beta-Ga2O3 in C2/m, Cl on O's site next to Li on Ga's site, charge 0, spin 1/2, on the Ga site with 4 O at a mean 1.84 Å and the O site with 3 Ga at a mean 1.91 Å, about C1 symmetry, nucleus: Ga with 4 O at 1.83 to 1.86 Å, 3.22 Å from the atom with the most spin by HSE06 (remark: the sign means little, as η is near 1) → ⁶⁹Ga quadrupole coupling constant 16.3 MHz, η_EFG 0.90
wurtzite GaN, pair made of lithium at the gallium position and lithium in an interstitial position, charge +1, spin 1, about Cs symmetry, nucleus: Ga with 4 N at 1.91 to 2.00 Å and 1 Li at 2.48 Å, 2.0 Å from the atom with the most spin by r2SCAN on HSE06 geometries → ⁶⁹Ga quadrupole coupling constant 23.4 MHz, integrated spin magnetization in the atom's Voronoi volume -0.003 electrons